First-principles data

Within rev-vdW-DF2, H2O_ads + O_ads → 2 OH_ads on the (10-15) surface of ruthenium (remark: this method missed its lab check; the barrier may be too low, as DFT didn't follow the whole path) is found to have a reaction barrier referenced to the separately adsorbed reactants of 0.48 eV. Within optB88-vdW//rev-vdW-DF2, the surface reaction Mo(CH3)Cl4(ads) + H(ads) → MoCl4(ads) + CH4(ads) on Mo(321) (remark: the same calculation in rev-vdW-DF2 missed its lab check; the barrier may be far too high, as the path may not begin at the reactant's lowest pose) is found to have a reaction barrier referenced to the separately adsorbed reactants of 1.50 eV. Within optB88-vdW//rev-vdW-DF2, MoCl4(a) + H(a) → MoCl3(a) + HCl(a) on tetragonal MoSi2(112) (Si-terminated) (remark: the same calculation in rev-vdW-DF2 missed its lab check; the barrier may be too low, as DFT didn't follow the whole path) is found to have a reaction barrier referenced to the separately adsorbed reactants of 1.45 eV. the Ti(NH)Cl + H → Ti(NH) + HCl reaction with all species adsorbed on N/Ti-terminated TiN(100) was studied in RPBE//rev-vdW-DF2 (remark: the saddle is only one stage's, and another may be higher; freeing the products takes more than this barrier; a lower minimum lies just before the saddle; DFT didn't follow the whole path; a reactant or product has no intact minimum), where its reaction barrier referenced to the separately adsorbed reactants equals 2.31 eV.